Simulation summary

| formula | space group | theory | wire-grid extinction ratio at 193 nm [dB] | wire-grid transmittance at 193 nm [%] |
|---|---|---|---|---|
| Fe4Cu3LaO12 | Im-3, #204 | Meep, on r²SCAN | 12.4 | 37 |
| Ba2Sn2Bi | P4/mbm | Meep, on r²SCAN+rVV10 | 10.1 | 25 |